DFT results

At the PBE0-D3(BJ) level, the gas-phase reaction SiMe3(OSiH3) → SiMe2(OSiH3) + Me shows a d(Si-C) to the leaving ligand in the reactant of 1.866 angstrom, a total Wiberg-Mayer bond order to the leaving ligand of 0.86, an inverse compliance constant of the breaking bond of 290 N/m, a total Bader charge of the departing ligand in the reactant complex of -0.71 e and a De (frozen fragment geometries) of 431 kJ mol⁻¹. At the PBE0-D3(BJ) level, the gas-phase reaction Si(iBu)F3 → SiF3 + iBu shows a d(Si-C) to the leaving ligand in the reactant of 1.836 angstrom, a total Wiberg-Mayer bond order to the leaving ligand of 0.86, an inverse compliance constant of the breaking bond of 318 N/m, a total Bader charge of the departing ligand in the reactant complex of -0.64 e and a De (frozen fragment geometries) of 446 kJ mol⁻¹. According to PBE0-D3(BJ), the gas-phase reaction SiMe3I → SiMe2I + Me has a d(Si-C) to the leaving ligand in the reactant of 1.864 angstrom, a total Wiberg-Mayer bond order to the leaving ligand of 0.90, an inverse compliance constant of the breaking bond of 291 N/m, a total Bader charge of the departing ligand in the reactant complex of -0.69 e and a De (frozen fragment geometries) of 416 kJ mol⁻¹. At the PBE0-D3(BJ) level, the gas-phase reaction Si(nPr)4 → Si(nPr)3 + nPr shows a d(Si-C) to the leaving ligand in the reactant of 1.884 angstrom, a total Wiberg-Mayer bond order to the leaving ligand of 0.88, an inverse compliance constant of the breaking bond of 272 N/m, a total Bader charge of the departing ligand in the reactant complex of -0.71 e and a De (frozen fragment geometries) of 406 kJ mol⁻¹. According to PBE0-D3(BJ), the gas-phase reaction SiMe3(NHSiMe3) → SiMe2(NHSiMe3) + Me has a d(Si-C) to the leaving ligand in the reactant of 1.874 angstrom, a total Wiberg-Mayer bond order to the leaving ligand of 0.85, an inverse compliance constant of the breaking bond of 280 N/m, a total Bader charge of the departing ligand in the reactant complex of -0.72 e and a De (frozen fragment geometries) of 423 kJ mol⁻¹. At the PBE0-D3(BJ) level, the gas-phase reaction Si(tBu)Cl3 → SiCl3 + tBu shows a d(Si-C) to the leaving ligand in the reactant of 1.873 angstrom, a total Wiberg-Mayer bond order to the leaving ligand of 0.81, an inverse compliance constant of the breaking bond of 270 N/m, a total Bader charge of the departing ligand in the reactant complex of -0.60 e and a De (frozen fragment geometries) of 383 kJ mol⁻¹. According to PBE0-D3(BJ), the gas-phase reaction SiH3(iBu) → SiH3 + iBu has a d(Si-C) to the leaving ligand in the reactant of 1.878 angstrom, a total Wiberg-Mayer bond order to the leaving ligand of 0.94, an inverse compliance constant of the breaking bond of 276 N/m, a total Bader charge of the departing ligand in the reactant complex of -0.67 e and a De (frozen fragment geometries) of 396 kJ mol⁻¹. At the PBE0-D3(BJ) level, the gas-phase reaction SiMe2(NH2)2 → SiMe(NH2)2 + Me shows a d(Si-C) to the leaving ligand in the reactant of 1.871 angstrom, a total Wiberg-Mayer bond order to the leaving ligand of 0.83, an inverse compliance constant of the breaking bond of 284 N/m, a total Bader charge of the departing ligand in the reactant complex of -0.72 e and a De (frozen fragment geometries) of 426 kJ mol⁻¹. At the PBE0-D3(BJ) level, the gas-phase reaction Si(CH2Ph)Cl3 → SiCl3 + CH2Ph shows a d(Si-C) to the leaving ligand in the reactant of 1.859 angstrom, a total Wiberg-Mayer bond order to the leaving ligand of 0.84, an inverse compliance constant of the breaking bond of 285 N/m, a total Bader charge of the departing ligand in the reactant complex of -0.63 e and a De (frozen fragment geometries) of 385 kJ mol⁻¹. At the PBE0-D3(BJ) level, the gas-phase reaction Si(vinyl)F3 → SiF3 + vinyl shows a d(Si-C) to the leaving ligand in the reactant of 1.824 angstrom, a total Wiberg-Mayer bond order to the leaving ligand of 0.85, an inverse compliance constant of the breaking bond of 346 N/m, a total Bader charge of the departing ligand in the reactant complex of -0.67 e and a De (frozen fragment geometries) of 468 kJ mol⁻¹. According to PBE0-D3(BJ), the gas-phase reaction Si(tBu)F3 → SiF3 + tBu has a d(Si-C) to the leaving ligand in the reactant of 1.850 angstrom, a total Wiberg-Mayer bond order to the leaving ligand of 0.81, an inverse compliance constant of the breaking bond of 300 N/m, a total Bader charge of the departing ligand in the reactant complex of -0.64 e and a De (frozen fragment geometries) of 409 kJ mol⁻¹. According to PBE0-D3(BJ), the gas-phase reaction SiCl4(CO) → SiCl4 + CO (remark: a ligand is only loosely held) has a d(Si-C) to the leaving ligand in the reactant of 3.889 angstrom, a total Wiberg-Mayer bond order to the leaving ligand of 0.00, a total Bader charge of the departing ligand in the reactant complex of 0.00 e and a De (frozen fragment geometries) of 6 kJ mol⁻¹.